Simulation summary

At the PBEsol0 level, C<sub>8</sub>H<sub>10</sub>N<sub>14</sub>O<sub>4</sub> (P-1, No. 2) (-2% biaxial strain in the (001) plane) shows a calculated min. direct gap of 4.013 eV.

According to B1WC, the strontium zinc oxide Sr<sub>4</sub>ZnO<sub>5</sub> (I4/m, No. 87) has a calculated min. direct gap of 4.088 eV.

According to hybrid DFT (HSE06), BaZnS2O8 (P-3) has a calculated min. direct gap of 7.600 eV and a reciprocal of the direction-averaged inverse hole effective mass of 1.885 m0.

At the r2SCAN+SOC level, the zirconium platinum nickel germanide Zr<sub>3</sub>Pt<sub>2</sub>NiGe<sub>3</sub> (P3m1, No. 156) (+1% biaxial strain in the (11-20) plane, other dimensions held) shows a calculated min. direct gap of 1.372 eV.